DFT results

At the DD-r2SCANH level, SrZn2O3 [Immm] shows a calculated min. direct gap of 4.699 eV.